{"compound": "reaction Ni(CH2CHCH2)(Cp)* → Ni(cyclo[CCHCHCHCH])(CH2CHCH2)* + H* on Si-terminated NiSi2(111) precovered with 5.2 CH3 per nm²", "system": "lateral cell area: 1.15 nm²", "method": "rev-vdW-DF2", "remark": "this method missed its lab check on clean surfaces' barriers; only an estimate, as no saddle converged", "activation barrier from the adsorbed reactant [eV]": 0.87, "energy of the transition state relative to the gas-phase reactant [eV]": 0.15, "energy of the transition state less that on the clean surface, both relative to the gas [eV]": 0.88}
{"compound": "amorphous In-Ga-O with In:Ga = 3:1", "system": "O atom (neighbours In at 2.12 Å (which has 5 O), In at 2.22 Å (6 O), In at 2.26 Å (6 O), In at 2.26 Å (6 O); 2.33 Å from the defect) at an O vacancy (charge +2; the missing O was bonded to 2 In and 1 Ga; nearest metals Ga at 2.3 Å, In at 2.5 Å, In at 2.5 Å, Ga at 2.6 Å and In at 2.9 Å)", "method": "r2SCAN with half a core hole", "remark": "such values missed their lab check; a learned potential made the glass", "shift of the onset of the O K-edge absorption (relative to the same atom without the defect) [eV]": -0.08, "shift of the centroid of the O K-edge absorption (relative to the same atom without the defect) [eV]": -0.37}
{"compound": "conversion of adsorbed Mo((CH3)3CN)2(N(CH3)2)2 into Mo((CH3)3CN)2(CH3NCH2)(N(CH3)2)* plus adsorbed H on Mo(321), NH precoverage 9.0 nm⁻²", "system": "lateral cell area: 1.67 nm²", "method": "harmonic transition-state theory on rev-vdW-DF2", "remark": "this method missed its lab check on clean surfaces' barriers; the layer rearranges into a higher form than its reference, and a lower one may exist; it may split as it lands; the search may have missed a lower arrangement of the layer; may be too fast, as any rise to the separated fragments isn't counted", "log10 of the forward rate constant in s⁻¹ (200 °C)": 8.5, "log10 of the forward rate constant in s⁻¹ (300 °C)": 9.6, "log10 of the forward rate constant in s⁻¹ (400 °C)": 10.3}
{"compound": "4H-silicon carbide", "system": "Si_C–Si_C pair, 4H polytype, charge +2, Cs symmetry, local vibrational mode: the 3rd highest of 3, in a phonon gap", "method": "HSE06 at r2SCAN's lattice", "remark": "its lab check passed, but had no case like this", "harmonic wavenumber [cm-1]": 655}
{"compound": "SiO2 (amorphous, surface OH: 4.1 nm⁻²)", "system": "band of the O-H stretch of hydrogen-bonded OH bonded to Si (the lower in wavenumber of 2 such; one mode per cell) at the reacting site before the step O-H* + (O)2Hf(C5H5)(NMe2)* → (O)3Hf(C5H5)* + HNMe2 (earlier: HfCp(NMe2)3 binds at O-H and loses NMe2 as HNMe2, then the grafted group loses NMe2 as HNMe2 to another O-H), A_cell = 1.5 nm²", "method": "PBEsol", "remark": "not checked against measurements; one small patch, and a learned potential made the glass; rough, from few k-points", "infrared intensity (per cell, summed over both in-plane directions) [km/mol]": 2200}
{"compound": "reactant complex of the gas-phase oxidative addition Ru(Me-amd)2(CO) + CH3OH → RuH(Me-amd)2(CH3O)(CO)", "system": "singlet; Me-amd: N,N'-dimethylacetamidinate", "method": "ωB97M-V//ωB97X-D3(BJ)", "remark": "not checked against measurements", "enthalpy at 298 K relative to the separated reactants [kJ/mol]": -87.1}
{"compound": "clean adatom-covered Ge(111)-(2×2) surface", "system": "reaction SiH3Cl(g) → SiH2Cl* + H* (dissociative adsorption; SiH2Cl goes to the Ge rest atom and H to the Ge adatom) at an adatom and the nearest rest atom (bare Ge and bare Ge), lateral cell area of 1.66 nm²", "method": "transition-state theory on rev-vdW-DF2//r2SCAN+rVV10", "remark": "r2SCAN+rVV10 missed its lab check on barriers", "log10 of the rate of crossing the barrier in s⁻¹ (from the gas at 1 Torr, per free site, 300 °C)": -2.4, "log10 of the rate of crossing the barrier in s⁻¹ (from the gas at 1 Torr, per free site, 400 °C)": -1.8, "log10 of the rate of crossing the barrier in s⁻¹ (from the gas at 1 Torr, per free site, 500 °C)": -1.4, "log10 of the rate constant of crossing the barrier in s⁻¹ (from the adsorbed state, 300 °C)": 5.0, "log10 of the rate constant of crossing the barrier in s⁻¹ (from the adsorbed state, 400 °C)": 5.9, "log10 of the rate constant of crossing the barrier in s⁻¹ (from the adsorbed state, 500 °C)": 6.5}
{"compound": "outward F diffusion at Rh(100)", "system": "1.7 F/nm², subsurface (2.15–4.3 Å) → surface, most stable sites", "method": "BEEF-vdW + harmonic transition-state theory on rescaled rev-vdW-DF2 geometries and vibrations", "remark": "not checked against measurements; the saddle leads to a state with a displaced host atom", "log10 of the rate constant in s⁻¹ (200 °C)": 13.0, "log10 of the rate constant in s⁻¹ (300 °C)": 13.0, "log10 of the rate constant in s⁻¹ (400 °C)": 13.0}
{"compound": "Si/Ti-terminated (131) surface of C54-structured TiSi2 containing one Zn-on-Si point defect at a depth of 2.8 Å", "system": "a < b < c setting", "method": "BEEF-vdW on rescaled rev-vdW-DF2 geometries", "remark": "the same calculation in rev-vdW-DF2 missed its lab check on pure metals", "substitution energy (Zn taken from solid Zn, Si returned to solid Si) [eV]": 1.12, "segregation energy (from the like site 4.6 Å deep, negative if this site is favored) [eV]": -0.02}
{"compound": "gas-phase protolysis WH2Cp2 + CH3CH(CH3)OH → WH(CH3CH(CH3)O)Cp2 + H2", "method": "r2SCAN-D4//ωB97X-D3(BJ)", "remark": "the same calculation in ωB97M-V missed its lab check on transition metals' reaction enthalpies", "reaction enthalpy at 298 K [kJ/mol]": 3.9}
{"compound": "CH3C(CH2)NCCH3 adsorbed on Al/Cu-terminated θ-CuAl2(101)", "method": "r2SCAN+rVV10//rev-vdW-DF2", "remark": "the same calculation in rev-vdW-DF2 missed its lab check", "formation energy (against CH4(g), NH3(g) and H2(g)) [eV]": 5.34}
{"compound": "monoclinic gallium(III) oxide", "system": "In_Ga–Be_Ga pair, charge +1, spin 1, on the Ga site with 4 O at a mean 1.84 Å and the Ga site with 6 O at a mean 2.00 Å, about C1 symmetry, nucleus: Ga with 6 O at 1.91 to 2.11 Å, 4.19 Å from the atom with the most spin", "method": "HSE06", "remark": "the isotropic part lacks core polarization", "isotropic ⁶⁹Ga hyperfine coupling a [MHz]": -16.4, "axial ⁶⁹Ga hyperfine coupling b (A∥ = a + 2b) [MHz]": -0.17}
{"compound": "β-Si3N4", "space_group": "P63/m", "system": "Pt on Si's site, charge -2, atom: Pt with 4 N at 1.92 to 2.34 Å and 1 Si at 2.42 Å, part of the defect", "method": "r2SCAN ΔSCF", "remark": "such values missed their lab check, which had only other elements; the ground state's spin is unsure", "core-level Pt 4f binding-energy shift (relative to Pt on Si's site at charge 0) [eV]": -3.09, "initial-state part of the Pt 4f shift (relative to Pt on Si's site at charge 0) [eV]": -3.45, "final-state (screening) part of the Pt 4f shift (relative to Pt on Si's site at charge 0) [eV]": 0.36}
{"compound": "polar o-Hf0.75Zr0.25O2 with 12.5% of the cations replaced by Gd and 3.12% of the O sites left vacant as compensation", "system": "at zero stress, one Hf21Zr7Gd4O62 SQS realization, spatially uniform switching, roles of polar and spacer layers exchanged", "method": "r2SCAN+rVV10", "remark": "this method missed its lab check; real films switch at far lower fields", "intrinsic coercive field from the path's steepest slope (forward) [MV/cm]": 8.8, "intrinsic coercive field from the path's steepest slope (backward) [MV/cm]": 1.6}
{"compound": "otherwise H-covered diamond(111)", "system": "reaction BH2* → BH* + H* (decomposition of an adsorbed fragment; the group's H moves to a surface C atom that is two bonds from its site) at two neighbouring top atoms (C-BH2 and bare C), 0.88 nm² cell", "method": "HSE06-D3(BJ)//r2SCAN+rVV10", "remark": "its k-points omit Γ, so the gap may be too wide", "calculated gap of the thin slab with its surface states (before the step) [eV]": 2.69, "highest occupied level of the slab (before the step, relative to vacuum) [eV]": -4.56, "lowest unoccupied level of the slab (before the step, relative to vacuum) [eV]": -1.87, "calculated gap of the thin slab with its surface states (at the transition state) [eV]": 2.23, "calculated gap of the thin slab with its surface states (with the products adsorbed) [eV]": 2.66}
{"compound": "the transition state of the gas-phase ligand exchange SiH2(CH3)2 + SiH4 → SiH3CH3 + SiH3CH3", "system": "singlet path", "method": "ωB97X-D3(BJ)", "Si-C distance (breaking bond) [Å]": 2.14, "Si-C Mayer bond order (breaking bond)": 0.57, "Si-H distance (breaking bond) [Å]": 1.68, "Si-H Mayer bond order (breaking bond)": 0.45, "Si-H distance (forming bond) [Å]": 1.69, "Si-H Mayer bond order (forming bond)": 0.42}
{"compound": "dissociation of adsorbed SiH3Cl into SiH2Cl* and H* on the Ru/Si-terminated (110) surface of CsCl-type RuSi at a Cl precoverage of 7.2 nm⁻²", "system": "lateral cell area: 0.97 nm²", "method": "r2SCAN+rVV10//rev-vdW-DF2", "remark": "the same calculation in rev-vdW-DF2 missed its lab check on clean surfaces' barriers; the layer rearranges into a higher form than its reference, and a lower one may exist; the surface itself rearranges", "activation barrier from the adsorbed reactant [eV]": 0.37}
{"compound": "monoclinic HfO2", "space_group": "P21/c", "system": "C on O's site next to La on Hf's site, charge +2, spin 1/2, on the O site with 3 Hf at a mean 2.08 Å, about C1 symmetry, nucleus: Hf with 7 O at 2.04 to 2.26 Å and 1 C at 2.47 Å, 2.47 Å from the atom with the most spin", "method": "PBEsol on HSE06 geometries", "remark": "the isotropic part lacks core polarization", "isotropic ¹⁷⁷Hf hyperfine coupling a [MHz]": -2.76, "axial ¹⁷⁷Hf hyperfine coupling b (A∥ = a + 2b) [MHz]": 1.90}
{"compound": "the reaction Ni(EtCp)2(g) + 28 O3(g) → Ni(s) + 14 CO2(g) + 9 H2(g) + 28 O2(g)", "method": "optB88-vdW//rev-vdW-DF2", "remark": "this method missed its lab check, putting depositions too far uphill", "electronic reaction energy [eV]": -93.81, "reaction free energy with each gas at 1 bar (200 °C) [eV]": -109.00, "reaction free energy with each gas at 1 bar (300 °C) [eV]": -111.94, "reaction free energy with each gas at 1 bar (400 °C) [eV]": -114.84}
{"compound": "amorphous In-Zn-O with In:Zn = 2:1", "system": "O atom (bonded to 3 In and 1 Zn; 3.61 Å from the defect) at an O vacancy with one H 2.5 Å away (charge -1; as H on metal; the missing O was bonded to 4 In; the metals nearest to the vacant site are In at 1.6 Å, In at 1.9 Å, In at 2.4 Å, In at 2.6 Å and Zn at 3.6 Å)", "method": "LAK on r2SCAN geometries", "remark": "such values missed their lab check; a learned potential made the glass; it may ionize in a larger cell; metals trap two of the electrons, and in HSE06 such forms are almost never as stable as charge +1", "quadrupole coupling C_Q of ¹⁷O [MHz]": -2.76}
{"compound": "hydroxylated rutile SnO2(110) with 4.7 terminal and 4.7 bridging OH groups per nm²", "system": "reaction O-Ga(NMe2)2* + H2O → O-Ga(NMe2)(OH)* + HNMe2 (co-reactant's ligand exchange; following O-H* + Ga(NMe2)3 → O-Ga(NMe2)2* + HNMe2; the grafted Ga is bonded to one O and one OH of the surface), lateral cell area of 1.29 nm²", "method": "HSE06-D3(BJ)//r2SCAN+rVV10", "remark": "r2SCAN+rVV10 missed its lab check on barriers; a barrierless path may exist; sensitive to the slab's thickness; the reference surface relaxed to a lower form; the starting surface has a lower form; the surface rearranged as it relaxed", "reverse barrier (from the adsorbed products) [eV]": 0.94}
{"compound": "niobium cluster (n = 5) on a bare GaAs(110) substrate", "method": "r2SCAN+rVV10", "remark": "this method missed its lab check; reactions weren't searched for, so a lower one may exist", "energy of a form that breaks surface bonds, relative to the lowest intact form [eV]": -2.00}
{"compound": "reaction Hf(HN(CH3)2)(NH2)(Cp)* → Hf(NH2)(Cp)* + HN(CH3)2* on Hf/N-terminated HfN(100)", "method": "r2SCAN+rVV10//rev-vdW-DF2", "remark": "this method puts whole depositions too far uphill", "reaction energy (each species adsorbed separately) [eV]": -0.83}
{"compound": "third intermediate in the aqueous cleavage of the Si-N bond of SiF3-NHSiF3 (a cluster model of silicon nitride) by F⁻", "system": "3 further explicit waters, etchant at 1 mol/L, associative path; at this point: adduct", "method": "B3LYP-D4/C-PCM", "Si-N distance (bond to the leaving group) [Å]": 2.066, "Si-O distance (new bond) [Å]": 1.730, "angle between the new bond and the bond to the leaving group [degrees]": 89}
{"compound": "a-In2O3", "system": "In atom (with a share of the trapped electrons; neighbours O at 2.18, 2.25, 2.25 and 2.26 Å; nearest metal In at 3.08 Å; 1.91 Å from the defect) at an O vacancy with one H 3.8 Å away (charge -1; as H on metal; the missing O was bonded to 3 In; the metals nearest to the vacant site are In at 1.8 Å, In at 1.9 Å, In at 2.2 Å, In at 3.5 Å and In at 3.5 Å)", "method": "r2SCAN", "remark": "such values missed their lab check, which had only other elements; a learned potential made the glass; it may ionize in a larger cell; metals trap two of the electrons, and in HSE06 such forms are almost never as stable as charge +1; the sign means little, as η is near 1", "quadrupole coupling C_Q of ¹¹⁵In [MHz]": 208, "field-gradient asymmetry η": 0.87}
{"compound": "bare Si0.5Ge0.5(100), with buckled dimers (p(2×2))", "system": "Si atom (in SiH3; bonded to 3 H, and to Ge of the surface) of reacted trisilylamine (split into SiH3 (on Ge) and H6NSi2 (on Si)), coverage 0.82 per nm²", "method": "HSE06 ΔSCF on r2SCAN+rVV10 geometries", "remark": "its lab check passed, but had no case like this; one random arrangement of the alloy; other products may be lower", "core-level Si 2p3/2 binding energy (from the vacuum level of the adsorbate-free surface, calibrated to one measured line) [eV]": 105.10, "core-level Si 2p3/2 binding-energy shift (relative to the substrate's own line) [eV]": 0.88}
{"compound": "a shorted capacitor of wurtzite Al0.67Sc0.33N (0001) between Ru(0001) electrodes", "system": "10 cation planes thick, ordered alloy with zigzag chains of the rarer cation, hcp Ru strained to fit the film, abrupt single-domain model", "method": "RPBE on r2SCAN+rVV10 geometries", "remark": "the same calculation in HSE06 missed its lab check", "electron barrier (interface that the polarization points away from) [eV]": 1.25, "electron barrier (interface that the polarization points toward) [eV]": 1.57, "hole barrier (interface that the polarization points away from) [eV]": 1.74, "hole barrier (interface that the polarization points toward) [eV]": 1.42}
{"compound": "formation of Al(CH3)2* and Cl* from Al(CH3)2Cl* on the Al/Rh-terminated RhAl(110) slab at an initial coverage of 15.8 Rh* per nm²", "system": "lateral cell area: 1.01 nm²", "method": "r2SCAN+rVV10//rev-vdW-DF2", "remark": "the same calculation in rev-vdW-DF2 missed its lab check on clean surfaces' barriers; an adsorbed state may be short-lived; it may split as it lands", "activation barrier from the adsorbed reactant [eV]": 0.25}
{"compound": "TiI4 adsorbed on Al-terminated γ-TiAl(110) precovered with 6.6 C2H5 per nm²", "system": "1.37 nm² cell", "method": "r2SCAN+rVV10//rev-vdW-DF2", "remark": "the same calculation in rev-vdW-DF2 missed its lab check on clean surfaces; the surface itself rearranges; the energy of spin polarization is rev-vdW-DF2's; the program warned about an electronic state; may include a further rebuilding of the surface; the slab's lower magnetic state isn't used", "adsorption energy (negative if bound) [eV]": -0.70}
{"compound": "N dangling bond back-bonded to two Si with H added, near the interface of Si3N4 with the polar faces of Al0.25Ga0.75N", "system": "depth 4.6 Å in a-Si3N4 from interface 2 with the N face (000-1) of Al0.25Ga0.75N", "method": "r2SCAN", "remark": "one site in one model; a lower structure may be missing; the defect moves or rebonds away from this site; not checked against measurements", "binding energy (positive if bound) relative to interstitial H 5.7 Å into the amorphous Si3N4 (Fermi level at the CBM of Al0.25Ga0.75N) [eV]": 0.01}
{"compound": "ordered Ga0.875Al0.125As", "space_group": "F-43m", "system": "Ni_Al defect, alloy with ordered site occupancies", "method": "r2SCAN with HSE06 band edges", "remark": "this method missed its lab check", "highest stable charge [e]": 0.00}
{"compound": "Cl diffusion in the Ru bulk", "method": "r2SCAN", "remark": "this method missed its lab check", "activation energy including any defect formation [eV]": 4.01}